Simulation summary

[transition-state theory on rev-vdW-DF2//r2SCAN+rVV10] (2×1)-reconstructed Si(001) slab with the remaining surface sites capped by Cl atoms, reaction PCl3(g) → PCl2* + Cl* (dissociative adsorption) at the two atoms of one dimer (bare Si and bare Si), 2.36 nm² supercell (remark: r2SCAN+rVV10 missed its lab check on barriers): base-10 logarithm of the forward reaction rate (s⁻¹ per vacant site) for the gaseous reactant at 1 Torr and 1000 °C = 4.3